First-principles data

Crystal	Theory	Remark	Result
amorphous Zn60W20In11Si9 oxide	r2SCAN	a learned potential made the glass	DC dielectric constant 11.5
a-Ge<sub>25</sub>As<sub>5</sub>S<sub>45</sub>Te<sub>25</sub>	r2SCAN with HSE06's shift	a learned potential made the glass; this method failed a lab check: Tauc gap, between like materials	calculated optical band gap (Tauc) 1.23 eV